First-principles data

At the PBEsol level, Zn2V3MnO8 in R-3m, No. 166 shows an electronic DOS in a window of about ±0.4 eV centered on the Fermi energy of 0.603 states/eV per atom, an electron spin polarization in an energy window around EF of 65.59 % and a maximum local spin moment of 3.762 μ_B. At the r2SCAN level, Mg2ScPd9 in R-3m, No. 166 shows an electronic DOS in a window of about ±0.4 eV centered on the Fermi energy of 0.611 states/eV per atom. According to HSE06, VTaS4 in P2/c, No. 13 has an electronic DOS in a window of about ±0.4 eV centered on the Fermi energy of 0.421 states/eV per atom. According to r2SCAN, Ag12CuIn3 in P4/mmm (-2.4% uniaxial strain along [110]) has an electronic DOS in a window of about ±0.4 eV centered on the Fermi energy of 0.300 states/eV per atom and a uniaxial stress (tension positive) of -2.938 GPa. At the PBEsol level, Mg2ScNi9 in R-3m (-1% biaxial strain in the (0001) plane) shows an electronic DOS in a window of about ±0.4 eV centered on the Fermi energy of 1.032 states/eV per atom, an electron spin polarization in an energy window around EF of -6.65 %, a maximum local spin moment of 0.094 μ_B, a strain energy per atom of 2.684 meV per atom and an average in-plane stress (tensile positive) of -3.198 GPa. At the PBEsol level, Pd8AuGe2 in C2/m, No. 12 shows an electronic DOS in a window of about ±0.4 eV centered on the Fermi energy of 0.486 states/eV per atom. At the PBEsol+SOC level, HfCo2Ga in P42/mmc, No. 131 shows an electronic DOS in a window of about ±0.4 eV centered on the Fermi energy of 0.710 states/eV per atom, a maximum local spin moment of 0.400 μ_B, a maximum magnitude of the site-projected orbital moment of 0.019 μ_B and a ΔE relative to the Fm-3m configuration of 130.2 meV per atom. According to r2SCAN, Ba2Nb5O9 in P4/mmm (+3% biaxial strain in the (001) plane, other dimensions held) has an electronic DOS in a window of about ±0.4 eV centered on the Fermi energy of 0.189 states/eV per atom, a strain energy per atom of 34.47 meV per atom and an average in-plane stress (tensile positive) of 12.68 GPa. At the HSE06 level, In2GaSb3 in C2/m (C2/m order) shows an electronic DOS in a window of about ±0.4 eV centered on the Fermi energy of 0.506 states/eV per atom. According to rev-vdW-DF2, Pt2Ni3IrAl6 in Amm2, No. 38 has an electronic DOS in a window of about ±0.4 eV centered on the Fermi energy of 0.404 states/eV per atom. At the r2SCAN+SOC level, Au8In3Sn in R3m, No. 160 shows an electronic DOS in a window of about ±0.4 eV centered on the Fermi energy of 0.365 states/eV per atom. At the mBEEF level, W2NiPt in Pmmm, No. 47 shows an electronic DOS in a window of about ±0.4 eV centered on the Fermi energy of 0.750 states/eV per atom.